{"formula": "HoMg2", "sg": "P63/mmc", "xc": "r²SCAN", "shear modulus [GPa]": 27, "elastic modulus (E) [GPa]": 68}
{"formula": "KNbO2 (potassium niobium oxide)", "sg": "P-6m2", "xc": "r²SCAN", "density [g/cm3]": 5.40, "energy relative to competing phases [meV per atom]": 18, "cohesion energy [eV atom⁻¹]": 5.57}